Computed values

- monoclinic Bi2RbF7 (C2, no. 5): DFT-r2SCAN ε_elec from r2SCAN 2.73
- wurtzite-stannite ZnCu2SiSe4: DFT-r2SCAN ε_elec from r2SCAN 8.03
- orthorhombic CuLuBaSe3 (Cmcm, no. 63): DFT-r2SCAN ε_elec from r2SCAN 6.76
- hexagonal NbNaO2 (P6_3/mmc, no. 194): DFT-r2SCAN ε_elec from r2SCAN 7.74
- rhombohedral BaMgBF7 (R-3, no. 148): DFT-r2SCAN ε_elec from r2SCAN 2.00
- tetragonal BiPbO2Br (P4/mmm, no. 123): DFT-r2SCAN ε_elec from r2SCAN 5.83
- rhombohedral NbSeBr (R3m, no. 160): DFT-r2SCAN ε_elec from r2SCAN 10.71
- elpasolite InNaK2F6: DFT-r2SCAN ε_elec from r2SCAN 2.00